r2SCAN meta-GGA run on La3Rh4In7 [C2/m] finished: DOS at the Fermi level = 0.50 per eV per atom
r2SCAN meta-GGA run on Y5Ga3 [C2/m] finished: DOS at the Fermi level = 0.67 per eV per atom
r2SCAN meta-GGA run on Ca4Al [Ibam] finished: DOS at the Fermi level = 1.07 per eV per atom
r2SCAN meta-GGA run on TiZn [P4/mmm] finished: DOS at the Fermi level = 0.50 per eV per atom
r2SCAN meta-GGA run on La3Sc2Zn3 [Immm] finished: DOS at the Fermi level = 0.96 per eV per atom
r²SCAN+U run on Mn4O7F [Pc] finished: DOS at the Fermi level = 0.059 per eV per atom
r²SCAN+U run on NiPdO3 [Imm2] finished: DOS at the Fermi level = 0.049 per eV per atom
r2SCAN meta-GGA run on MgNiCuZn [F-43m] finished: DOS at the Fermi level = 0.39 per eV per atom
r2SCAN meta-GGA run on NbPd5As [P4/mmm] finished: DOS at the Fermi level = 0.64 per eV per atom
r²SCAN+rVV10 run on La4CuTe3 [P2/c] finished: DOS at the Fermi level = 0.66 per eV per atom
r2SCAN meta-GGA run on Sc4Cu3Au [Pmmm] finished: DOS at the Fermi level = 0.64 per eV per atom
r2SCAN meta-GGA run on MgAuZn [Cmcm] finished: DOS at the Fermi level = 0.29 per eV per atom
r2SCAN meta-GGA run on PtZnIn [P-62m] finished: DOS at the Fermi level = 0.27 per eV per atom
r2SCAN meta-GGA run on SrPd3Ga5 [Cmcm] finished: DOS at the Fermi level = 0.34 per eV per atom
r2SCAN meta-GGA run on Ca3IrZn2 [Pnma] finished: DOS at the Fermi level = 0.56 per eV per atom
r2SCAN meta-GGA run on Sr2CaAl2Ge2 [Immm] finished: DOS at the Fermi level = 0.27 per eV per atom
r²SCAN+rVV10 run on Nb5S2 [I4/mmm] finished: DOS at the Fermi level = 0.68 per eV per atom
r2SCAN meta-GGA run on Mg5Tl2 [Ibam] finished: DOS at the Fermi level = 0.34 per eV per atom
r2SCAN meta-GGA run on Y3RhSn3Ge2 [P-62m] finished: DOS at the Fermi level = 0.66 per eV per atom
r2SCAN meta-GGA run on Ti2Ta6W [P-3m1] finished: DOS at the Fermi level = 1.16 per eV per atom
r2SCAN meta-GGA run on Li2Mg3Pt2Ga [P-4m2] finished: DOS at the Fermi level = 0.32 per eV per atom
r2SCAN meta-GGA run on Ti5Pd4Cu [Pmmm] finished: DOS at the Fermi level = 0.78 per eV per atom
r2SCAN meta-GGA run on CaPd2P [Cmcm] finished: DOS at the Fermi level = 0.38 per eV per atom
r2SCAN meta-GGA run on ScPt2Zn3 [P6/mmm] finished: DOS at the Fermi level = 0.52 per eV per atom
r2SCAN meta-GGA run on Y6C2Se2S [C2/m] finished: DOS at the Fermi level = 0.30 per eV per atom
r²SCAN+rVV10 run on Mg3InTe4 [I-42m] finished: DOS at the Fermi level = 0.43 per eV per atom
r2SCAN meta-GGA run on Sc2AuZn [P4/mmm] finished: DOS at the Fermi level = 0.54 per eV per atom
r²SCAN+rVV10 run on MnSn2SbS5 [Cmc2_1] finished: DOS at the Fermi level = 0.13 per eV per atom
r2SCAN meta-GGA run on Pt2RhIn [I-4m2] finished: DOS at the Fermi level = 1.00 per eV per atom
r2SCAN meta-GGA run on PdPt2B [Cmcm] finished: DOS at the Fermi level = 0.42 per eV per atom
r²SCAN+rVV10 run on Ba6P2NS [P2_1/c] finished: DOS at the Fermi level = 0.27 per eV per atom
r2SCAN meta-GGA run on ScZrCo2 [P4/mmm] finished: DOS at the Fermi level = 0.41 per eV per atom